Calculated properties

Q: What does LAK + Boltzmann transport with a constant mean free path give for CaCoSi (#129) (r2SCAN-optimized geometry) (remark: not checked against measurements; without dispersion, so weakly bound layers or chains may lie too far apart)?
A: The orbital MR (B ⊥ I, Bλ = 100 T nm, three-axis average) is 0.36 %, the orbital MR (B ⊥ I, Bλ = 1000 T nm, three-axis average) is 14 %, the orbital Δρ∥/ρ0 averaged over three axes at Bℓ = 100 T·nm is 0.11 % and the orbital Δρ∥/ρ0 averaged over three axes at Bℓ = 1000 T·nm is 4.0 %.